Simulation summary

| compound | symmetry | system | method | softest optical mode frequency at q = 0 (negative if unstable) [cm^-1] |
|---|---|---|---|---|
| B2NP | R3m | +2% biaxial strain in the (0001) plane, other dimensions held | PET-MAD-S 1.6 (machine-learned potential) | 312.1 |